DFT results

According to derived from HSE06, and from the Bethe-Salpeter equation (on r2SCAN's bands, from G0W0's gap), with any spin-orbit correction, Ba2InTaO6 (space group Fm-3m) has a spin-orbit-corrected transition energy of the lowest dipole-allowed exciton of 5.67 eV. According to Meep, on r2SCAN with the gap of HSE06, TlGdSe2 (space group R-3m) has a wire-grid PER at 365 nm of 10.9 dB and a 365 nm transmittance as a wire-grid polarizer of 79 %. At the PBEsol level, ZnBe₃Se₄ (space group R3m, No. 160) (temperature: 300) shows a PBEsol phonon thermal conductivity in the c direction at 300 K from the Boltzmann transport equation of 16.83 W m-1 K-1. According to r2SCAN, InGa₃O₆ (space group Cm, No. 8) has an atomic volume of 11.4 Å^3/atom. According to HSE06, InGa3N4 (space group I-42m) has a net magnetic moment μ of 0.00 μB per atom. At the r2SCAN level, the (210) surface of DyRuB2 (space group Pnma) shows a surface energy γ of 2.13 J/m². At the r2SCAN level, Sc2Ni4Ga3 (space group Cmce) shows a density ρ of 6.95 g/cm^3, an energy above the convex hull of competing phases of 40 meV atom⁻¹, a cohesive energy of 4.47 eV/atom and an electronic DOS g(E_F) of 0.54 per eV per atom. According to AMSET without the carriers' screening of phonons (r2SCAN's bands fitted to HSE06's, with spin-orbit coupling), HfGeTe₄ (space group Cmc2₁, No. 36) has a μ_p at 600 K from AMSET of 63 cm²/(V s), a p-type PF_max (AMSET, 600 K) of 12.7 μW/(cm K²), a thermoelectric power from AMSET for 10¹⁹ holes/cm³ at 600 K of 292 μV/K, a maximum p-type thermoelectric figure of merit at 600 K (assumed κ_L) of 0.45, an AMSET hole mobility along the second-best axis at 600 K of 59 cm²/(V s) and a Fröhlich scattering rate for holes in the pristine material at 600 K of 53.8 per ps. According to a fit to the RPA's screening (on r2SCAN's bands), alpha-GeSe (space group Pnma) has an inverse screening length of 1.22 Å⁻¹. At the r2SCAN level, Li₃YAs₂ (space group P-3m1, No. 164) shows a net magnetic moment μ of 0.00 μB per atom. According to r2SCAN, Pt₂Ge (space group I4/mmm, No. 139) has a heat of formation of -0.43 eV/atom. According to r2SCAN, the ScCrC₂ (10-10) surface (space group P6₃/mmc, No. 194) has a surface energy γ of 1.93 J/m². At the r2SCAN level, Li2Ag7Ga3 (space group I4/mmm) shows a density ρ of 8.43 g/cm^3, an energy above the convex hull of competing phases of 19 meV atom⁻¹, a cohesive energy of 2.77 eV/atom and an electronic DOS g(E_F) of 0.28 per eV per atom. At the r2SCAN level, Bi₆RuO₁₂ (space group R-3, No. 148) shows an atomic volume of 15.0 Å^3/atom. At the r2SCAN level, La₃Cu₂Sn₇ (space group Cmmm, No. 65) shows a bulk elastic modulus of 68 GPa. According to r2SCAN+U with independent particles and r2SCAN+U's gap, ferrous titanate (FeTiO₃) (space group P-1, No. 2) has a variation of the optical absorption onset with polarisation of 0.02 eV, a high-frequency dielectric constant ε_∞ in the independent-particle approximation of 5.73, an optical absorption coefficient α at 589 nm of 4.26 per μm and a theoretical maximum solar cell efficiency for a film 30 nm thick of 6.2 %. At the r2SCAN level, the (010) surface of RuBe4 (space group Cmcm) shows a surface energy γ of 2.23 J/m². According to r2SCAN+rVV10, BaMg₂Sb₂ (space group P-3m1, No. 164) has a net magnetic moment μ of 0.00 μB per atom. According to derived from AMSET without the carriers' screening of phonons (r2SCAN's bands fitted to HSE06's, with spin-orbit coupling), and from the phonons' Boltzmann equation (r2SCAN), Cu2MgSnTe4 (space group I-42m) has a ZT at optimal n-type doping (T = 300 K, calculated κ_L) of 0.084. At the derived from AMSET without the carriers' screening of phonons (r2SCAN's bands fitted to HSE06's, with spin-orbit coupling), and from the phonons' Boltzmann equation (r2SCAN) level, LiCuO (space group I4/mmm, No. 139) shows a figure of merit zT at 300 K and optimal hole doping, with κ_l from first principles of 0.0133. According to r2SCAN, Sr₄Nb₂₅O₄₀ (space group P2/m, No. 10) has a width of the spectral range with hyperbolic behavior of 0.00 eV, a chroma √(a*² + b*²) of 4, a CIELAB lightness of 68, a CIE a* of -2, a CIE 1976 colour parameter b* of 3 and a plasma energy (minimum over polarisation directions) of 1.43 eV. At the r2SCAN+rVV10 level, InAsSe (space group Pnma) (temperature: 300) shows a κ_ph ∥ c (300 K, BTE, r2SCAN) of 1.72 W m-1 K-1. At the r2SCAN+rVV10 level, CaGa₂Ge₂O₈ (space group P-1, No. 2) shows a heat of formation of -2.20 eV/atom. According to r2SCAN, the anti-ThCr2Si2-type La₂BiO₂ (103) surface has a surface energy γ of 0.72 J/m².